r²SCAN run on (010) orthorhombic TaVWSi6 surface in Fmm2, orthorhombic, 11.9 Å thick film finished: calculated energy band gap = 0.00 eV
r²SCAN run on rhombohedral Hf2Nb2VC5 in R-3m, rhombohedral, substitutional Mo impurity at the Nb site, substituted fraction x = 1/8 finished: a = 3.181 Å, unit-cell parameter c = 38.40 Å, average bond length at the dopant site (6 nearest neighbors) = 2.224 Å, relative change in volume per atom = -0.338 %